According to RPBE on r²SCAN+rVV10 geometries, a shorted metal-ferroelectric-metal structure of Pca2_1 ZrO₂(001) with Mo(110) as top and bottom electrodes (8 cation planes thick, bcc Mo strained to fit the film, abrupt single-domain model, polarization counted from cubic fluorite, with 1/2 O added for each outermost cation at its top interface, polarized toward the top interface) (remark: not checked against measurements; includes any change in the interface's reconstruction) has a relative formation energy ΔEf (stoichiometric interface as zero, O₂ reservoir at 0 K, uncorrected) of -3.69 eV per O added.
At the DD-r²SCAN level, a Ca-on-Ga substitution next to a Li interstitial (Ca(Ga)–Liᵢ) in monoclinic gallium oxide (most favourable atomic arrangement for each defect charge) (remark: not checked against measurements) shows a relaxation volume in charge state +1 with the Fermi level at the valence band maximum of 19.2 Å^3 and a V_rel (q = +1, EF = CBM) of 26.4 Å^3.
According to r2SCAN, a Ga atom (bonded to 4 O; 2.97 Å from the defect) at interstitial H (charge -1; as a hydroxyl; nearest metals Zn at 2.3 Å, Zn at 2.4 Å, In at 3.0 Å, Ga at 3.0 Å and In at 3.0 Å) in a-InGaZnO₄ (cooling rate 270 K/ps) (remark: not checked against measurements; a learned potential made the glass; metals trap two of the electrons, and in HSE06 such forms are almost never as stable as charge +1; without the cell's charged background, about 0.2 eV higher per unit of positive charge; with the core hole its sign may differ) has an initial-state gallium 1s core-electron binding energy minus its mean value in the film without defects of -0.39 eV and an initial-state Ga 1s core-level binding energy shift relative to the same atom in the defect-free structure of -0.11 eV.
According to ωB97X-D3(BJ), the gas-phase ligand exchange NiCl2 + SiH2I2 → NiClI + SiH2ClI has a S(TS) − S(separated reactants) at 298 K and 1 bar on the triplet path of -161.0 J/(mol K) and a ΔE_ZPE (triplet TS minus separated reactants) of 2.6 kJ/mol.